P(010)/K2PtCl6(111) heterostructure / r2SCAN+rVV10 with HSE06 band edges / valence-band offset (film minus the substrate): 2.43 eV / conduction-band offset (film minus the substrate): -0.103 eV
I4/mmm Ca4Sb2O(001) on Pnnm CaCl2(010), fit 4 / r2SCAN+rVV10 with HSE06 band edges / valence-band offset (film minus the substrate): 4.59 eV / conduction-band offset (film minus the substrate): -1.09 eV
triclinic HfZrO4(101) [baddeleyite (-101)]/CdCN2(01-12) heterostructure / r2SCAN+rVV10 with HSE06 band edges / valence-band offset (film minus the substrate): -0.930 eV / conduction-band offset (film minus the substrate): 0.841 eV
Ca3BiN(110)/SrF2(110) heterostructure / r2SCAN+rVV10 with HSE06 band edges / valence-band offset (film minus the substrate): 7.39 eV / conduction-band offset (film minus the substrate): -0.970 eV
DyCl3(021)/CeO2(111) heterostructure / r2SCAN+rVV10 with HSE06 band edges (remark: 4f levels left out) / valence-band offset (film minus the substrate): 0.0491 eV / conduction-band offset (film minus the substrate): 1.36 eV
cubic CdS(110)/Sr3SiO(100) heterostructure / r2SCAN+rVV10 with HSE06 band edges / valence-band offset (film minus the substrate): -1.73 eV / conduction-band offset (film minus the substrate): -0.306 eV
Xe(110)/RuAl2(111) heterostructure / r2SCAN+rVV10 with HSE06 band edges / valence-band offset (film minus the substrate): -4.10 eV / conduction-band offset (film minus the substrate): 2.27 eV
SrZn2P2(0001)/MgS(100) heterostructure, fit 2 / r2SCAN+rVV10 with HSE06 band edges / valence-band offset (film minus the substrate): 1.79 eV / conduction-band offset (film minus the substrate): -0.594 eV
Bi4Si3O12(100)/CsHgF3(100) heterostructure / r2SCAN+rVV10 with HSE06 band edges / valence-band offset (film minus the substrate): -0.225 eV / conduction-band offset (film minus the substrate): 2.28 eV
Fd-3m Si(111) on P212121 BeO2H2(001), fit 2 / r2SCAN+rVV10 with HSE06 band edges / valence-band offset (film minus the substrate): 5.75 eV / conduction-band offset (film minus the substrate): -0.734 eV
CsO(010)/TbVO4(100) heterostructure / r2SCAN+rVV10 with HSE06 band edges (remark: 4f levels left out) / valence-band offset (film minus the substrate): 3.29 eV / conduction-band offset (film minus the substrate): 2.06 eV
WS2(0001)/Al4CO4(010) heterostructure / r2SCAN+rVV10 with HSE06 band edges / valence-band offset (film minus the substrate): 2.91 eV / conduction-band offset (film minus the substrate): -0.792 eV
F-43m NbRuSb(100) on Fm-3m SrS(100) / r2SCAN+rVV10 with HSE06 band edges / valence-band offset (film minus the substrate): 2.48 eV / conduction-band offset (film minus the substrate): 0.0612 eV
Pm-3m TlCl(110) on Pm-3m BaSnO3(100) / r2SCAN+rVV10 with HSE06 band edges / valence-band offset (film minus the substrate): 1.04 eV / conduction-band offset (film minus the substrate): 0.724 eV
In2O3(110)/zinc-blende BN(110) heterostructure / r2SCAN+rVV10 with HSE06 band edges / valence-band offset (film minus the substrate): -1.34 eV / conduction-band offset (film minus the substrate): -4.53 eV
P-3m1 Ge2Sb2Te5(0001) on Fd-3m Si(100), fit 4 / r2SCAN+rVV10 with HSE06 band edges / valence-band offset (film minus the substrate): 0.720 eV / conduction-band offset (film minus the substrate): -0.0624 eV
C2/c BiO2(100) on Cm ScAl3N4(010) [wurtzite (11-20)] / r2SCAN+rVV10 with HSE06 band edges / valence-band offset (film minus the substrate): -0.632 eV / conduction-band offset (film minus the substrate): -3.36 eV
Hf2N2S(0001)/Cu2O(111) heterostructure / r2SCAN+rVV10 with HSE06 band edges / valence-band offset (film minus the substrate): -0.311 eV / conduction-band offset (film minus the substrate): -0.514 eV
AlGaN2(010) [wurtzite (10-10)]/rhombohedral Al2O3(01-12) heterostructure / r2SCAN+rVV10 with HSE06 band edges / valence-band offset (film minus the substrate): 1.38 eV / conduction-band offset (film minus the substrate): -2.43 eV
Ca2Ge(001)/TaON(100) heterostructure / r2SCAN+rVV10 with HSE06 band edges / valence-band offset (film minus the substrate): 2.69 eV / conduction-band offset (film minus the substrate): 0.308 eV
Ba2ZnSb2(010)/AlSb(110) heterostructure / r2SCAN+rVV10 with HSE06 band edges / valence-band offset (film minus the substrate): 0.168 eV / conduction-band offset (film minus the substrate): -0.771 eV
C2/m BaBiO3(010) on Imma Zn2SnO4(100) [spinel (110)] / r2SCAN+rVV10 with HSE06 band edges / valence-band offset (film minus the substrate): 1.15 eV / conduction-band offset (film minus the substrate): -1.08 eV
R3c Ag3AsSe3(11-20) on P42/mnm MgF2(110) / r2SCAN+rVV10 with HSE06 band edges / valence-band offset (film minus the substrate): 6.29 eV / conduction-band offset (film minus the substrate): -2.00 eV
YTaO4(11-1)/CaO(100) heterostructure / r2SCAN+rVV10 with HSE06 band edges / valence-band offset (film minus the substrate): -0.738 eV / conduction-band offset (film minus the substrate): -0.417 eV
SnS2(0001)/RbPrSe2(0001) heterostructure, fit 2 / r2SCAN+rVV10 with HSE06 band edges (remark: 4f levels left out) / valence-band offset (film minus the substrate): -1.91 eV / conduction-band offset (film minus the substrate): -2.14 eV
I4/mcm KN3(100) on P-31m InSiTe3(0001) / r2SCAN+rVV10 with HSE06 band edges / valence-band offset (film minus the substrate): -0.909 eV / conduction-band offset (film minus the substrate): 3.74 eV
ZnSiN2(010)/La2Si2O7(011) heterostructure / r2SCAN+rVV10 with HSE06 band edges / valence-band offset (film minus the substrate): 1.05 eV / conduction-band offset (film minus the substrate): -1.02 eV
ZnAl2O4(110)/PbTe(110) heterostructure / r2SCAN+rVV10 with HSE06 band edges / valence-band offset (film minus the substrate): -2.66 eV / conduction-band offset (film minus the substrate): 3.00 eV
orthorhombic CaSnO3(001)/TiCoSb(110) heterostructure / r2SCAN+rVV10 with HSE06 band edges / valence-band offset (film minus the substrate): -3.26 eV / conduction-band offset (film minus the substrate): -0.453 eV
I-42d MgGeAs2(110) on P42/mnm MnO2(100) / r2SCAN+rVV10 with HSE06 band edges / valence-band offset (film minus the substrate): 1.16 eV / conduction-band offset (film minus the substrate): 0.899 eV
CdCN2(01-12)/RbHgF3(110) heterostructure / r2SCAN+rVV10 with HSE06 band edges / valence-band offset (film minus the substrate): 1.45 eV / conduction-band offset (film minus the substrate): 2.83 eV
CaCd2P2(0001)/WSe2(0001) heterostructure / r2SCAN+rVV10 with HSE06 band edges / valence-band offset (film minus the substrate): 0.780 eV / conduction-band offset (film minus the substrate): 0.983 eV